Computed values

MoRh4Pt4 [I4/mmm], (100) surface, 16.3 Å film by r2SCAN meta-GGA → surface energy 2.50 J/m²
Cu3AuPd2 [P4/mmm], (110) face, 4.3 Å thick film by HSE06 hybrid DFT (remark: doubtful: it includes the strain energy of another functional's geometry) → surface energy 1.28 J/m²
Sc6Sn2O [Fm-3m], (111) surface, 10.2 Å film by GGA-PBEsol → surface energy 1.27 J/m²
V2Sn [I4/mmm], (101) surface, 12.1 Å film by GGA-PBEsol → surface energy 2.17 J/m²
Cu3Pt2Co2 [C2/m], (100) face, 10.2 Å thick film by HISS (remark: doubtful: it includes the strain energy of another functional's geometry) → surface energy 1.89 J/m²
WSc [P4/nmm], (001) face, 22.5 Å thick film by r2SCAN meta-GGA → surface energy 0.79 J/m²
Cs2PbSn2Te4 [C2/m], (010) surface, 6.6 Å film by PET-MAD-S 1.6 (machine-learned potential) → surface energy 0.32 J/m²
Sn5As4P [I4/mmm], (100) face, 8.0 Å thick film by DFT-LDA (remark: doubtful: it includes the strain energy of another functional's geometry) → surface energy 0.67 J/m²
In2AuPd8 [Immm], (001) face, 12.0 Å thick film by HSE06 hybrid DFT (remark: doubtful: it includes the strain energy of another functional's geometry) → surface energy 1.43 J/m²
SnPb4Se5 [C2/m], (100) face, 6.2 Å thick film by r2SCAN+rVV10 → surface energy 0.59 J/m²
Ga3CrTi4 [I4/mmm], (100) face, 8.5 Å thick film by GGA-PBEsol → surface energy 1.92 J/m²
CuAg4La5 [P4/mmm], (101) face, 14.5 Å thick film by r2SCAN meta-GGA → surface energy 0.94 J/m²